{"formula": "amorphous In-Ga-Zn oxide (In:Ga:Zn = 3:1:1)", "case": "O atom (bonded to 4 In; 3.21 Å from the defect) at an O vacancy (charge 0; the missing O was bonded to 4 In; nearest metals In at 1.9 Å, In at 2.3 Å, In at 2.6 Å, In at 2.6 Å and In at 2.8 Å)", "xc": "LAK on r2SCAN geometries", "remark": "such values missed their lab check; a learned potential made the glass; it may ionize in a larger cell", "¹⁷O quadrupolar coupling constant C_Q [MHz]": 2.87}
{"formula": "amorphous Ga-Zn oxide (Ga:Zn = 1:1)", "case": "O atom (bonded to 1 Ga and 3 Zn; 3.50 Å from the defect) at an O vacancy holding one H (charge +1; as H on metal; the missing O was bonded to 1 Ga and 2 Zn; nearest metals Zn at 2.0 Å, Ga at 2.1 Å, Zn at 2.3 Å, Ga at 2.9 Å and Ga at 3.2 Å)", "xc": "LAK on r2SCAN geometries", "remark": "such values missed their lab check; a learned potential made the glass", "¹⁷O quadrupolar coupling constant C_Q [MHz]": -2.01}
{"formula": "amorphous phase of In-Ga-Zn-O with 2:3:1 cation stoichiometry", "case": "O atom (bonded to 1 In and 2 Ga; 3.02 Å from the defect) at interstitial H (charge +1; as a hydroxyl; nearest metals Zn at 2.5 Å, Ga at 2.6 Å, In at 2.6 Å, In at 2.7 Å and In at 2.7 Å)", "xc": "DFT-r2SCAN", "remark": "such values missed their lab check; a learned potential made the glass", "¹⁷O quadrupolar coupling constant C_Q [MHz]": 5.99, "electric-field-gradient (EFG) asymmetry η": 0.11}
{"formula": "a-InZnO (In:Zn = 1:3)", "case": "O atom (bonded to 2 In and 2 Zn at 2.10 to 2.20 Å), undefected host, quenched structure no. 5", "xc": "HSE06 on r2SCAN geometries", "remark": "such values missed their lab check; a learned potential made the glass", "¹⁷O quadrupolar coupling constant C_Q [MHz]": 3.49}